Compound	Symmetry	System	Functional	Result
SrLaGa4	P6/mmm	(10-12) surface, ending in Ga over Ga and SrLa	r2SCAN	shift of the outer Ga atoms toward the vacuum, relative to the slab midplane -0.24 angstrom
MgHg4S5	P3m1	(11-20) surface, ending in MgHg4S5 over MgHg4S5	r2SCAN+rVV10	shift of the outer Mg atoms toward the vacuum, relative to the slab midplane -0.79 angstrom